First-principles data

1. wurtzite CoO(0001) with 5.7 bridging OH per nm² (a model of cobalt's native oxide), reaction HfCl4 → HfCl3* + Cl* at a full inhibitor layer of acetylacetone (enol) (bound by Hacac + OH* → C5H7O2* + H2O; 2.8 per nm²), less one molecule per cell,, 1.40 nm² cell: r2SCAN+rVV10 (remark: an unconfirmed saddle) reacting Cl-Co distance at the transition state 2.31 Å